crystal, symmetry, experiment, method, remark, magnetic moment per atom [Bohr magnetons per atom]
LaIn3(BO3)4, R32, -, r2SCAN, -, 0.00
TiTa2Sn, P4/nmm, -, r2SCAN, -, 0.00
CdZn19Sn20N40, P-4, -, HSE06, -, 0.00
MgGe2SeCl4, P3m1, -, r2SCAN, -, 0.00
Cs2Hf7O15, C2/m, -, r2SCAN, -, 0.00
CuRhZrS4, P4_122, -, r2SCAN, -, 0.00
Sc3Zr8WN12, C2/m, -, r2SCAN, -, 0.00
NaY2TiO5Cl, P4/nmm, -, r²SCAN+rVV10, -, 0.00
Ag2CuAsO4, P1, -, r2SCAN, -, 0.00
Ti6Al4Bi, P4/nmm, -, r2SCAN, -, 0.00
MgSnN2, P-4m2, -, r²SCAN+rVV10, -, 0.00
HgNiPt3O8, R-3m, -, r²SCAN+U, -, 0.00
Ba2SrIn2O6, C2/c, -, HSE06, -, 0.00
BaCN2, R-3m, -, HSEsol, -, 0.00
Ba16CuAl6NbSb8S40, Cm, -, HSEsol, -, 0.00
ordered WTe0.5Se1.5, P3m1, -, r²SCAN+rVV10, -, 0.00
ZnBe2O3, I-4m2, -, HSEsol, -, 0.00
Cd15PdTe15, Pmn2_1, -, r2SCAN, -, 0.00
Mg3Te2I2, P-3m1, -, r2SCAN, -, 0.00
LaBiAl2O6, R3, -, HSEsol, -, 0.00
Ag16Cd8Ge7RuS32, P1, -, r²SCANh, -, 0.00
Mg12Cd5SnSe6S12, Cm, -, HSEsol, -, 0.00
TlUO3, Pm-3m, -, r2SCAN, -, 0.00
β-MoGe2, -, -, r²SCAN+rVV10, -, 0.00
Cu2W2O7, P2_1/c, -, r2SCAN, -, 0.00
ThFe3Co2, P6/mmm, -, r2SCAN, -, 1.69
NiN2, Pnnm, -, r2SCAN, the magnetic order is undecided, 0.06
tetragonal Fe3B, I-4, -, r2SCAN, -, 1.82
GeTaSe2, P-6m2, -, r²SCAN+rVV10, -, 0.00
RaSrSi2N4, P21/c, -, r²SCAN+rVV10, -, 0.00
Fe3Si, Pm-3m, "Fe3Si (D0_3 (AlFe3 type), Fm-3m): saturation moment per atom = 1.21 μB (6.5 K)", r2SCAN, -, 1.89
PbHg6Al8Te20, I-4, -, r²SCAN+rVV10, -, 0.00